Computed values

water-induced Si–O bond scission in aqueous Si(OH)2F-OSi(OH)3 (a molecular model of SiO2), in neat water with 6 additional explicit waters, associative route
functional: PBE0-D3(BJ)/SMD//B3LYP-D4
remark: this method missed its lab check; in ωB97M-V/SMD it lies below a neighboring minimum, so is no barrier from that side
G(TS2) − G(separated reactants) for H transfer at 25 °C: 26.7 kJ mol⁻¹
ΔG(isolated reactants → Si–O cleavage TS4) at 25 °C: 36.5 kJ mol⁻¹

gaseous BF3(OMe2), name: (dimethyl ether)trifluoroboron
functional: binary-encounter-Bethe (BEB) theory on G0W0 levels//ωB97X-D3(BJ)
remark: not checked against measurements
k_iz (Maxwellian, T_e = 2 eV): 4.8e-17 m³/s
k_iz (Maxwellian, T_e = 3 eV): 7.2e-16 m³/s
k_iz (Maxwellian, T_e = 5 eV): 7.6e-15 m³/s
k_iz (Maxwellian, T_e = 10 eV): 5.7e-14 m³/s

Ga adatom on Pd(111)
functional: DFT-PBEsol
nearest-neighbor Pd distance at the saddle point of the minimum-barrier hop: 2.37 Å
perpendicular height at the transition state for the most favourable hop, referenced to the clean surface's highest atom: 1.85 Å
Bader charge at the saddle point of the lowest-barrier hop: 0.51 e
Hirshfeld spin moment (absolute value) of the diffusing adatom at the top of the lowest hopping barrier: 0.00 Bohr magnetons

zinc-blende Si0.5Ge0.5 [F-43m], C–H complex (C_Si–H_i), ordered alloy, total magnetic moment 1 μB for q = 0 and 0 μB for q = -1, metastable configuration for q = -1
functional: HSE06 + one-dimensional multiphonon theory
remark: the same atoms are lower as another defect; such values missed their lab check badly, and real capture can be far faster
direct non-radiative multiphonon capture cross-section for electrons at 300 K, defect initially in charge state 0: 5.6e-14 cm²
direct non-radiative multiphonon capture cross-section for electrons at 150 K, defect initially in charge state 0: 9.1e-14 cm²
direct non-radiative multiphonon capture cross-section for electrons at 450 K, defect initially in charge state 0: 3.9e-14 cm²
direct multiphonon rate coefficient for electron capture at T = 300 K into the defect with initial charge q = 0: 1.1e-06 cm³/s
activation energy of the electron capture cross-section near 300 K, charge state 0: -0.02 eV

MeOH adsorbed on bare 4H-SiC(11-20), coverage 0.93 per nm², reacted: split into CH3O (on Si) and H (on C), 1 O-H bond opened
functional: RPBE-D3//r2SCAN+rVV10
remark: the same calculation in r2SCAN+rVV10 missed its lab check; other products may be lower
E_ads for reactive adsorption from the gas phase (negative if exothermic): -3.08 eV

θ-aluminium oxide [C2/m], vacancy–H complex (V_Al–H_i), -1 charge state, spin-1/2, at the Al site with 4 O neighbors at an average distance of 1.77 Å, near-Cs symmetry
functional: r2SCAN on HSE06 geometries
summed spin population Σρ(Al): -0.01 electrons
summed spin population Σρ(H): 0.00 electrons
summed spin population Σρ(O): 1.01 electrons

180° domain wall on (11-20) in R3c LiNbO3, Y wall, -1% biaxial strain perpendicular to the polar axis
functional: DFT-PBEsol
domain wall width (2ξ, tanh profile): 2.5 Å

aqueous [Ta(C6H10NO4)(OH)2(H2O)], distorted pentagonal bipyramidal, singlet, ligand bound by 2 alcohol O, 1 amine N and 1 carboxyl O; ligand, in any protonation state: bicinate
functional: ωB97M-V/SMD//B3LYP-D4 with no outer waters
lowest Wiberg bond order from Ta to the ligand's alcohol O: 0.82
highest Wiberg bond order from Ta to the ligand's alcohol O: 0.85
Ta–O(carboxyl) Wiberg bond index: 0.44
WBI(Ta–N_amine): 0.35
lowest Ta–hydroxide bond order (Wiberg): 0.82
greatest Wiberg bond index from Ta to a hydroxido ligand: 0.83

amorphous indium gallium zinc oxide with an atomic ratio of In:Ga:Zn = 10:1:1, O atom (bonded to 4 In at 2.11 to 2.27 Å) (the higher in coupling of 2 such), defect-free, melt-quenched sample 5
functional: DFT-r2SCAN
remark: such values missed their lab check; a learned potential made the glass; the sign means little, as η is near 1
¹⁷O quadrupolar coupling constant C_Q: 3.06 MHz
quadrupolar asymmetry parameter η_Q: 0.93

amorphous InGaZnO4 cooled from the melt at 3 K/ps, 17 O atoms (those within 4 Å of the defect) at an O vacancy holding two H (charge 0; as two H on metals; the missing O was bonded to 2 In and 2 Zn; nearest metals In at 2.0 Å, Zn at 2.0 Å, Zn at 2.2 Å, In at 2.7 Å and Ga at 3.3 Å)
functional: DFT-r2SCAN
remark: not checked against measurements; a learned potential made the glass
mean O 1s binding energy shift in the initial-state approximation, relative to the same atoms without the defect: 0.05 eV

a-InZnO (In:Zn = 1:3), Zn atom (bonded to 4 O; 2.68 Å from the defect) at an O vacancy holding two H (charge 0; as two H on metals; the missing O was bonded to 4 Zn; nearest metals Zn at 1.7 Å, Zn at 2.0 Å, Zn at 2.5 Å, Zn at 3.1 Å and Zn at 3.4 Å)
functional: DFT-r2SCAN
remark: such values missed their lab check; a learned potential made the glass; includes a lasting rearrangement of the glass
⁶⁷Zn C_Q: -19.8 MHz
quadrupolar asymmetry parameter η_Q: 0.85

hafnon (hafnium orthosilicate), Hf-site Sn (Sn_Hf), charge -1, spin 1/2, about D2d symmetry, nucleus: O with 1 Si at 1.61 Å, 1 Hf at 2.08 Å and 1 Sn at 2.39 Å, 2.39 Å from the atom with the most spin, mean of 4 alike
functional: r2SCAN on HSE06 geometries
remark: this charge is never the stable one
¹⁷O NQCC: -3.01 MHz
N↑ − N↓ in the atom's Voronoi cell: 0.043 electrons